When InLaLi4 (Cmmm) is calculated with r2SCAN meta-GGA, the electrical resistivity at 300 K is 45 micro-ohm cm.

We ran DFT (PBEsol) on CaLaMg6 (P-6m2) and found that its electrical resistivity at 300 K is 85 micro-ohm cm.

When TiTaWPt (F-43m) is calculated with DFT (PBEsol), the electrical resistivity at 300 K is 28 micro-ohm cm.

When C3HfN3Ti5 (P4mm) is calculated with DFT (PBEsol), the electrical resistivity at 300 K is 22 micro-ohm cm.

We ran r2SCAN meta-GGA on Cu7Ru (P4/mmm) and found that its electrical resistivity at 300 K is 21 micro-ohm cm.

We ran r2SCAN meta-GGA on Ba2CuPt (R3m) and found that its electrical resistivity at 300 K is 35 micro-ohm cm.

We ran DFT (PBEsol) on Al2RuCu (Fm-3m) and found that its electrical resistivity at 300 K is 10 micro-ohm cm.

When ZrNbSe4 (I-4m2) (-0.5% uniaxial strain along [001]) is calculated with DFT (PBEsol), the electrical resistivity at 300 K is 149 micro-ohm cm.

When CHfN3Zr3 (P4mm) is calculated with r2SCAN meta-GGA, the electrical resistivity at 300 K is 19 micro-ohm cm.

When AuCa2Pd (P4/mmm) is calculated with DFT (PBEsol), the electrical resistivity at 300 K is 11 micro-ohm cm.

We ran r2SCAN meta-GGA on InS2Ta (P-6m2) ([0001] axis strained uniaxially by -1.2%) and found that its electrical resistivity at 300 K is 49 micro-ohm cm.

When hexagonal palladium silicide is calculated with r2SCAN meta-GGA, the electrical resistivity at 300 K is 22 micro-ohm cm. When it is measured, the resistivity is 30 μΩ cm.

We ran DFT (PBEsol) on AlTa (I41/amd) and found that its electrical resistivity at 300 K is 23 micro-ohm cm. Measurements on AlTa (phase not stated) find a resistivity of 27 μΩ cm.

When YNi2Ga4 (I4/mmm) is calculated with DFT (PBEsol), the electrical resistivity at 300 K is 47 micro-ohm cm.

When BaGaPd2 (R-3m) is calculated with DFT (PBEsol), the electrical resistivity at 300 K is 27 micro-ohm cm.

When Al5HfNi (P4/mmm) is calculated with DFT (PBEsol), the electrical resistivity at 300 K is 18 micro-ohm cm.

We ran DFT (PBEsol) on C3NbTa5 (P3m1) and found that its electrical resistivity at 300 K is 17 micro-ohm cm.

We ran r2SCAN meta-GGA on AgBa4 (Pm-3m) (remark: doubtful) and found that its electrical resistivity at 300 K is 59 micro-ohm cm.

We ran DFT (PBEsol) on InMgZn (F-43m) and found that its electrical resistivity at 300 K is 6 micro-ohm cm.

When TaNbCo6 (Fm-3m) is calculated with r2SCAN meta-GGA, the electrical resistivity at 300 K is 10 micro-ohm cm.

When C3Ti2W2 (I4/mmm) is calculated with DFT (PBEsol), the electrical resistivity at 300 K is 34 micro-ohm cm.

When AlCu2Rh (P4/mmm) is calculated with DFT (PBEsol), the electrical resistivity at 300 K is 10 micro-ohm cm.

When Zr2GaN (R3m) is calculated with r2SCAN meta-GGA, the electrical resistivity at 300 K is 34 micro-ohm cm.

We ran r2SCAN meta-GGA on Ba2Cu3P (Pmm2) and found that its electrical resistivity at 300 K is 36 micro-ohm cm.